DFT results

Compound & Symmetry & System & Theory & Remark & Result \\
\hline
HfTaNb & P3m1 & (11-20) surface, 4.7 Å film & GGA-PBEsol & - & density of states within about 0.2 eV of the Fermi level 1.376 states/eV per atom \\
Sc₂AsS & R-3m & - & r2SCAN+D3(BJ)-ATM & - & density of states within about 0.2 eV of the Fermi level 0.369 states/eV per atom; mean Fermi velocity 6.310 10⁵ m/s \\
Nb₂PtAl₃(10-10) slab & P6₃/mmc & film 9.0 angstroms in thickness & r2SCAN+SOC & - & density of states within about 0.2 eV of the Fermi level 0.616 states/eV per atom \\
Co₃PtNi₂ & - & (001)-oriented slab, with a thickness of about 10 Å & HISS & doubtful: the run may have ended in a false, metastable or unconverged electronic or spin state & density of states within about 0.2 eV of the Fermi level 0.240 states/eV per atom; spin polarisation near the Fermi level -3.92 %; largest spin moment on one atom 2.180 μB \\
MgYTl(10-10) slab & P-62m & film 19.4 angstroms in thickness & GGA-PBEsol & - & density of states within about 0.2 eV of the Fermi level 0.486 states/eV per atom \\
Nb2NiGe2 & C2/m & - & vdW-DF3-opt1 & - & density of states within about 0.2 eV of the Fermi level 0.316 states/eV per atom \\
TiSi (titanium monosilicide) & Cmmm & (010) facet, film 6.2 angstroms in thickness & r²SCAN & - & density of states within about 0.2 eV of the Fermi level 0.700 states/eV per atom \\
Nb₄SbSe₈(001) slab & F-43m & film 5.3 angstroms in thickness & vdW-DF2 & - & density of states within about 0.2 eV of the Fermi level 0.858 states/eV per atom \\
CoNi2Al4 & R-3m & - & HISS & - & density of states within about 0.2 eV of the Fermi level 0.127 states/eV per atom \\
PtPb2 & I4/mcm & (100) surface, 13.9 Å film & rev-vdW-DF2 & - & density of states within about 0.2 eV of the Fermi level 0.498 states/eV per atom \\
Y2IrGa3 & P63/mmc & (10-10) surface, 4.7 Å film & HSE06 & - & density of states within about 0.2 eV of the Fermi level 0.514 states/eV per atom \\
CaYPd₄Al₂(11-20) slab & P-6m2 & film 8.6 angstroms in thickness & mBEEF & - & density of states within about 0.2 eV of the Fermi level 0.493 states/eV per atom \\
Pd₈Te & - & (110)-oriented slab, with a thickness of about 12 Å & r²SCAN & - & density of states within about 0.2 eV of the Fermi level 1.016 states/eV per atom \\
La3GeS2 & Immm & (100) surface, 8.5 Å film & r2SCAN+rVV10 & - & density of states within about 0.2 eV of the Fermi level 0.533 states/eV per atom \\
Fe₅Zn(010) slab & Cmmm & film 17.8 angstroms in thickness & GGA-PBEsol & - & density of states within about 0.2 eV of the Fermi level 0.952 states/eV per atom; spin polarisation near the Fermi level -16.22 %; largest spin moment on one atom 2.586 μB \\
CaZnIn₄ & - & (110)-oriented slab, slab thickness of about 13 Å, indexed in the ordered cell, Ca atoms nearest the surface replaced with Li & HISS & - & density of states within about 0.2 eV of the Fermi level 0.302 states/eV per atom \\